Crystal, Symmetry, System, Functional, Remark, Result
Be6Cd2Zn4Te11Br, No. 8, dopants close together, DFT (PBEsol), doubtful, cell spin magnetic moment 0.222 μ_B; max. atomic spin moment ms 0.045 μ_B; E_int of the pair (< 0 for attraction) -0.487 eV
Mo3Se4Te2, Cm, -, r2SCAN+rVV10, -, formation energy per atom -0.59 eV atom⁻¹